Calculations on an S atom (bonded to O of the surface; accepting an H bond from O) of adsorbed atomic S on α-quartz SiO2(0001) surface at a geminal hydroxyl coverage of 9.7 nm⁻² (θ = 0.70 nm⁻²) with r²SCAN+rVV10 (remark: at best metastable, as a reacted form is lower) yield an adsorbate–substrate bond distance d(S–O) of 1.81 angstrom, a H···acceptor distance of the hydrogen bond accepted from O of 1.95 angstrom and a vertical distance above the highest heavy atom of the adsorbate-free surface of 1.3 angstrom.